HgZn2CdSe2Te2 (Cmm2, #35), under +2.25% shear between [010] and [100] by DFT (r2SCAN) => strain energy E_s 0.581 meV atom⁻¹, shear stress τ 0.286 GPa
V2Cu3AgF12 (Cmmm, #65) by PBE+U => maximum atom-resolved spin moment 1.890 μ_B